First-principles data

formula; space group; case; theory; mean-field T_C from exchange constants fitted to the energies of magnetic configurations [K]
Ac2CoMnO6; C2/m; transition: Curie; r2SCAN+U fit to orders, mean field; 473
KCoCrF6; F-43m; transition: Curie; r2SCAN+U fit to orders, mean field; 107